First-principles data

Task: estimate the PBE result for TaFe6Si6 (space group P6/mmm) (remark: not the ground state).
Answer: mean density of states in a window of roughly ±0.4 eV centred on EF 0.854 states/eV per atom, electron spin polarization in an energy window around EF -46.25 % and maximum site-projected spin moment 1.242 Bohr magnetons

Task: estimate the PBE result for orthorhombic MnFe₂Pd₄Ni₅ (space group Pmm2) (+2% biaxial strain parallel to (001), zero out-of-plane strain).
Answer: mean density of states in a window of roughly ±0.4 eV centred on EF 0.786 states/eV per atom, electron spin polarization in an energy window around EF -51.68 % and maximum site-projected spin moment 3.695 Bohr magnetons

Task: estimate the PBE result for orthorhombic ordered Ta₅Ge₁.₅Si₁.₅ (space group Fmm2).
Answer: mean density of states in a window of roughly ±0.4 eV centred on EF 0.382 states/eV per atom

Task: estimate the AM05 result for monoclinic FeTaO₂Se₂ (space group P2/m) (-1.5% [001] uniaxial strain).
Answer: mean density of states in a window of roughly ±0.4 eV centred on EF 0.523 states/eV per atom and maximum site-projected spin moment 3.118 Bohr magnetons

Q: What does PBE give for PtMn (space group P4/mmm)?
A: The mean density of states in a window of roughly ±0.4 eV centred on EF is 0.558 states/eV per atom and the maximum site-projected spin moment is 3.485 Bohr magnetons.
When it is measured, the ordered moment is 4.3 μB (tetragonal, for Mn, 290 K).

Q: What does LDA give for monoclinic Sn₄Si₄C₅Ge₃ (space group Pm) (-2.25% biaxial strain parallel to (100), zero out-of-plane strain)?
A: The mean density of states in a window of roughly ±0.4 eV centred on EF is 0.141 states/eV per atom.

Task: estimate the MS2 result for MoTa3Co8 (space group P3m1).
Answer: mean density of states in a window of roughly ±0.4 eV centred on EF 1.275 states/eV per atom

Q: What does LAK give for monoclinic PbSi₃C₂Ge₂ (space group Pm) (+2% [001] uniaxial strain)?
A: The mean density of states in a window of roughly ±0.4 eV centred on EF is 0.173 states/eV per atom.

Q: What does r2SCAN give for monoclinic ordered Hf₀.₂₅Zr₀.₂₅Ti₀.₅Si₂ (space group Cm)?
A: The mean density of states in a window of roughly ±0.4 eV centred on EF is 0.246 states/eV per atom.

Task: estimate the PBEsol result for hexagonal BaLi₉Co₂ (space group P6/mmm).
Answer: mean density of states in a window of roughly ±0.4 eV centred on EF 0.766 states/eV per atom, electron spin polarization in an energy window around EF -43.21 % and maximum site-projected spin moment 1.373 Bohr magnetons

Q: What does LDA give for monoclinic ordered ReS₀.₇₅Se₀.₇₅Te₀.₅ (space group Pm)?
A: The mean density of states in a window of roughly ±0.4 eV centred on EF is 0.303 states/eV per atom.

Task: estimate the r2SCAN result for rhombohedral MoSn₃S₈ (space group R3̄m) (+2.4% biaxial strain parallel to (0001), zero out-of-plane strain).
Answer: mean density of states in a window of roughly ±0.4 eV centred on EF 0.453 states/eV per atom, E_strain 7.311 meV per atom and mean in-plane normal stress in the tension-positive convention 2.034 GPa